initially unpassivated rhodium (100) surface with bromine adsorbed to an areal density of 10.5 atoms/nm² (A = 1.15 nm² per surface cell) was studied in r2SCAN+rVV10 (remark: a rebuilt layer, which a real surface needn't reach; its electronic state is in doubt; r2SCAN+rVV10's magnetism here may be an artefact), where its mean Bader charge of added Br bonded to 4 Rh equals -0.21 e and its ⟨d(Br–Rh)⟩ for added Br bonded to 4 Rh equals 2.585 Å.
Within r2SCAN+rVV10, initially unpassivated silver (111) surface with fluorine adsorbed to an areal density of 10.4 atoms/nm² (A = 0.86 nm² per surface cell) (remark: a rebuilt layer, which a real surface needn't reach) is found to have a mean Bader charge of added F bonded to 3 Ag of -0.70 e and a ⟨d(F–Ag)⟩ for added F bonded to 3 Ag of 2.302 Å.